* rhombohedral PbSnTe2 (R3m), uniaxially strained by +2.4% along [1-100], zero transverse strain: r2SCAN meta-GGA lowest zone-centre optic mode frequency (negative when imaginary) 35.30 cm-1
* Z phase (NbCrN), under +4.5% shear between [100] and [001]: HSE06 hybrid DFT lowest zone-centre optic mode frequency (negative when imaginary) 146.0 cm-1
* rhombohedral Mo2Si3C5 (R3m): r2SCAN meta-GGA lowest zone-centre optic mode frequency (negative when imaginary) 77.07 cm-1
* monoclinic MnRuAs4 (P2/m): r2SCAN meta-GGA (remark: doubtful) lowest zone-centre optic mode frequency (negative when imaginary) 118.5 cm-1
* trigonal selenium (Se) (P3_221): PET-OMat-S+D3(BJ) (machine-learned potential) (remark: doubtful: it relaxed to a cell whose proportions differ from the given one's by over 8%) lowest zone-centre optic mode frequency (negative when imaginary) -28.65 cm-1
* Sc2Rh2Zn (Immm): DFT (PBEsol) lowest zone-centre optic mode frequency (negative when imaginary) 99.52 cm-1, electron-phonon coupling constant λ 0.369, mean free path of electrons at 300 K 6.340 nm
* CrB-type nickel monoboride, under +4.5% shear between [010] and [100]: BEEF-vdW lowest zone-centre optic mode frequency (negative when imaginary) 204.4 cm-1
* orthorhombic Li2Pb (Cmcm): DFT (PBEsol) lowest zone-centre optic mode frequency (negative when imaginary) 28.71 cm-1
* tetragonal Ta2Se (P4/nmm): HSE06+D3(BJ) lowest zone-centre optic mode frequency (negative when imaginary) 66.93 cm-1
* C5Si3 (Cm): GFN1-xTB (tight binding) lowest zone-centre optic mode frequency (negative when imaginary) 261.2 cm-1
* tetragonal Al5P4Sb (I-4): DFT (PBEsol) lowest zone-centre optic mode frequency (negative when imaginary) 111.7 cm-1, mean clamped-ion dielectric constant 9.274, orientation-averaged phonon thermal conductivity at 300 K 24.88 W/(m·K), basal-plane (⊥ c) lattice thermal conductivity at T = 300 K 25.43 W/(m·K), c-axis lattice thermal conductivity at 300 K 23.77 W/(m·K), directionally averaged lattice thermal conductivity at 300 K without isotope scattering 25.08 W/(m·K)
* trigonal Co2Zn2Ge (P-3m1), under uniaxial strain of -2.4% in the [11-20] direction: HISS lowest zone-centre optic mode frequency (negative when imaginary) -106.8 cm-1
* RbIr2As2 (I4/mmm): DFT (PBEsol) lowest zone-centre optic mode frequency (negative when imaginary) 72.79 cm-1
* monoclinic magnesium selenide (MgSe) (P2_1/m), at 1.5 GPa: PET-MAD-S 1.6 (machine-learned potential) lowest zone-centre optic mode frequency (negative when imaginary) 51.24 cm-1
* LaLuAg2Cu2Zn6 (Imm2), +1.6% biaxial strain in the (010) plane, other dimensions held: DFT (PBEsol) lowest zone-centre optic mode frequency (negative when imaginary) 49.97 cm-1
* monoclinic Rb2Li2ThO4 (C2/m), biaxial ε_∥ = +2.25%, (010) plane: r2SCAN meta-GGA lowest zone-centre optic mode frequency (negative when imaginary) 38.33 cm-1, mean clamped-ion dielectric constant 3.169, static refractive index n(0) averaged over directions 1.780
* tetragonal BaScGaTe4 (P-42m), in the unit cell of BaAlGaTe4: DFT (PBEsol) lowest zone-centre optic mode frequency (negative when imaginary) 21.22 cm-1, mean clamped-ion dielectric constant 8.518, static refractive index n(0) averaged over directions 2.919, birefringence Δn (n_e − n_o) 0.294
* cubic TaAgCo4 (F-43m): r2SCAN meta-GGA (remark: doubtful) lowest zone-centre optic mode frequency (negative when imaginary) -76.41 cm-1
* Mn3Pb (Fm-3m), on the lattice of Mn3Ge: DFT (PBEsol) (remark: doubtful) lowest zone-centre optic mode frequency (negative when imaginary) 230.5 cm-1
* cubic Hf4PdPt3Ge4 (P-43m): HSE06 hybrid DFT lowest zone-centre optic mode frequency (negative when imaginary) 99.90 cm-1
* hexagonal YTeF (P6_3mc): r2SCAN meta-GGA lowest zone-centre optic mode frequency (negative when imaginary) 30.84 cm-1, mean clamped-ion dielectric constant 5.892, static refractive index n(0) averaged over directions 2.427
* hexagonal CaZnGe (P6_3mc), at 0.5 GPa: DFT (PBEsol) lowest zone-centre optic mode frequency (negative when imaginary) 86.76 cm-1
* rhombohedral KRhSe2 (R3m): DFT (PBEsol) lowest zone-centre optic mode frequency (negative when imaginary) 98.98 cm-1, orientation-averaged phonon thermal conductivity at 300 K 5.626 W/(m·K), basal-plane (⊥ c) lattice thermal conductivity at T = 300 K 7.414 W/(m·K), c-axis lattice thermal conductivity at 300 K 2.049 W/(m·K), directionally averaged lattice thermal conductivity at 300 K without isotope scattering 5.731 W/(m·K)
* rhombohedral AlB3N3P (R3m): HSE06 hybrid DFT lowest zone-centre optic mode frequency (negative when imaginary) 153.3 cm-1